First-principles data

DFT (PBEsol) predicts that antipolar orthorhombic (Pbca) HfO2 (clamped to the polar phase's (111) plane at -1% biaxial strain, in its own lowest orientation) (remark: not checked against measurements) has a relative energy (polar Pca2_1 film = 0) of -19.7 meV per formula unit.
r2SCAN + a Boltzmann size-effect model predicts that hexagonal MgAu2Ga [No. 194] ((0001) top surface, current in that plane and perpendicular to [11-20], single crystal with fully diffuse surfaces) (remark: not checked against measurements; its bulk resistivity comes from a calculation that missed its lab check) has a square-wire resistivity at 295 K and 5 nm linewidth of 23.0 μΩ-cm, a square-wire resistivity at 295 K and 10 nm linewidth of 14.9 μΩ-cm and a square-wire resistivity at 295 K and 20 nm linewidth of 10.8 μΩ-cm.
HSE06 hybrid DFT gives La on Al's site in α-Al2O3 [R-3c] (charge +1, spin 1/2, about C1 symmetry, nucleus: Al with 6 O at 1.78 to 2.05 Å, 2.01 Å from the atom with the most spin) (remark: the isotropic part lacks core polarization) a smallest-magnitude principal value of the ²⁷Al hyperfine tensor of -11.1 MHz, a ²⁷Al principal hyperfine constant A_ii (middle in magnitude) of -12.5 MHz and an aluminum-27 A-tensor principal value with the largest magnitude of -13.4 MHz.
ωB97M-V//ωB97X-D3(BJ) gives the gas-phase dissociative ionization e⁻ + InBr3(SMe2) → InBr3 + Me2S⁺ + 2 e⁻ (remark: not checked against measurements) a thermochemical reaction threshold ΔE(0 K) of 9.66 eV.
harmonic transition-state theory on RPBE//rev-vdW-DF2 gives the reaction Mo(CH3)Cl3* → MoCl3* + CH3* on Mo(110) (remark: further bonds break past the saddle) a log10 of the backward rate constant in site⁻¹ s⁻¹ at 300 °C and unit coverages of 11.7.
rev-vdW-DF2 predicts that the cyclic adsorbate cyclo[C(CH3)CHC(CH3)OSiO] on a Rh(111) slab has a net charge of the adsorbed species by Bader analysis of 0.92 e, a Δφ on adsorption at 1.01 nm² per adsorbate of -1.63 eV and a top harmonic vibrational frequency of the adsorbed species of 3126 cm-1.
B2GP-PLYP-D3(BJ)//ωB97X-D3(BJ) gives the gas-phase dissociative electron attachment e⁻ + SiBr(OMe)2 → SiBr(OMe) + OCH3⁻ (remark: not checked against measurements) a thermochemical reaction threshold ΔE(0 K) of 1.42 eV.
HSE06 on r2SCAN geometries gives a Ga atom (bonded to 5 O; to 4 O without the defect; 3.18 Å from the defect) at interstitial H (charge +1; as a hydroxyl; nearest metals Ga at 2.3 Å, Ga at 2.6 Å, Ga at 2.7 Å, Ga at 2.8 Å and Ga at 2.9 Å) in amorphous Ga2O3 (remark: such values missed their lab check; a learned potential made the glass; includes a lasting rearrangement of the glass) a quadrupole interaction constant C_Q of the ⁷¹Ga nucleus of 22.8 MHz.
r2SCAN+rVV10 gives single W atom on suspended single-layer 1T-SnS2 with one V_S in the top face (remark: this method missed its lab check; may not be converged) a binding energy at the global-minimum site with respect to the free atom, positive if bound of 7.96 eV, a saddle-point energy for permeation relative to the free atom of -4.44 eV, a lowest-energy-site energy with respect to bulk tungsten of 0.40 eV, a relative energy of the pass-through transition state (zero: W atom in its bulk) of 3.92 eV, a relative energy of the deepest site (zero: adatom on pristine sheet) of -2.89 eV and an energy of the penetration transition state referenced to the adatom on the pristine sheet of 0.63 eV.
r2SCAN + Boltzmann transport with a constant mean free path gives orthorhombic TiIrGe [No. 62] (r2SCAN structure, axes b < a < c) (remark: not checked against measurements) a three-axis average of the transverse orbital MR at a field-mean free path product of 100 T nm of 0.96 %, a three-axis average of the transverse orbital MR at a field-mean free path product of 1000 T nm of 34 %, an orbital contribution to the longitudinal magnetoresistance at Bλ = 100 T nm, averaged over x, y and z of 0.67 % and an orbital contribution to the longitudinal magnetoresistance at Bλ = 1000 T nm, averaged over x, y and z of 18 %.
r2SCAN+rVV10 gives a free-standing (101) film of 4 cation layers cut from anatase (I41/amd) TiO2 (2×1 cell, with 2 × (O replaced by 2 F) on each face per 39 Å² cell) (remark: not checked against measurements) an avg. bond length of surface F (bound to 1 cation) of 1.74 Å, a mean net atomic charge from Bader analysis for surface fluorine bound to 1 cation of -0.56 e, an average metal–fluorine bond distance for surface F bonded to 2 cations of 1.99 Å, a mean QTAIM charge of surface F with 2 nearest-neighbour cations of -0.70 e, an average metal–oxygen bond distance for surface O bonded to 3 cations of 1.95 Å and a mean QTAIM charge of surface O with 3 nearest-neighbour cations of -1.17 e.
HSE06 hybrid DFT gives a Si dangling bond (backed by three N) near the interface of SiO2 on Si3N4 (model 2) (5.4 Å into the amorphous Si3N4 from interface 1) (remark: one site in one model; a metastable level; this method missed its lab check; includes rebonding) a charge transition level above the a-Si3N4 VBM for 0 → +1, at the fixed geometry of the initial charge state of 0.33 eV, a lattice relaxation energy following the vertical 0 → +1 transition of 1.47 eV and a ΔQ (+1/0) of 5.8 amu^½ Å.
ωB97M-V/C-PCM//B3LYP-D4 with no outer waters and a literature proton hydration energy predicts that the aqueous equilibrium [HfCl(OH)(H2O)6]²⁺ ⇌ [HfCl(OH)2(H2O)4]⁺ + H2O + H⁺ (remark: the same calculation in ωB97M-V/SMD missed its lab check) has an acidity constant pK_a at 25 °C of -7.4.
transition-state theory on r2SCAN+rVV10 gives the reaction Si-CH3 + HBr → Si-Br + CH4 of one molecule with one Si-CH3 bond in Si27C18O45H54 supercell representing low-k OSG (SiCOH) with 2 terminal methyls per 3 Si (at one 1.83 Å bond picked as typical, with the attacked Si bonded to 3 O and 1 C, and the leaving C to 3 H and 1 Si at angles of 109°, 110° and 113° to the bond) (remark: not checked against measurements; the glass is a bond-switching model; other bonds change too; no tunnelling or back reaction) a common logarithm of the preexponential factor A in s⁻¹ (T = 900 °C, zero-point contribution included) of 12.0.
r2SCAN meta-GGA predicts that O-vacancy defect near the interface of an amorphous Al2O3 film on amorphous InGaZnO4 (0.2 Å into the amorphous InGaZnO4 from interface 1, at a site bonded to 1 Al + 1 Ga + 1 Zn) (remark: one site in one model; shallow levels aren't counted; a lower structure may be missing) has a lowest-formation-energy charge state across the whole amorphous InGaZnO4 band gap of 2 e.
transition-state theory on optB88-vdW//r2SCAN+rVV10 predicts that the reaction MoO2Cl2 → MoO2Cl* + Cl* at a full inhibitor layer of thiophene (bound by thiophene → C4H3S* + ½ H2; 3.9 per nm²) on clean TiN (100) facet (1.78 nm² cell, gas at 10 Pa) (remark: not checked against measurements; an unconfirmed saddle; its electronic state is in doubt; other bonds change too; the product can fall back, so it assumes a further step that takes 1 s; with estimated vibrations) has a lg(r_net / s⁻¹) per site, competing pathways excluded, T = 250 °C of 2.6, a lg(r_net / s⁻¹) per site, competing pathways excluded, T = 400 °C of -1.0 and a lg(r_net / s⁻¹) per site, competing pathways excluded, T = 550 °C of -3.3.